Ra2Pt2I (P63/mmc) was studied in r2SCAN+rVV10, from the Fermi surface, where its mean plasma frequency equals 2.40 eV.
Within r2SCAN+D4, HgUO3 (Pm-3m) is found to have a volume of 15.4 Å³ per atom.
V4Ga3Al9 (Pmm2) was studied in DFT (r2SCAN), where its volume equals 14.3 Å³ per atom.
Ni2AlSi (P4/mmm) was studied in DFT (r2SCAN), where its density equals 6.35 g/cm³, its energy above competing phases equals 49 meV/atom, its cohesive energy equals 4.93 eV/atom and its states at Fermi level equals 0.23 per eV per atom.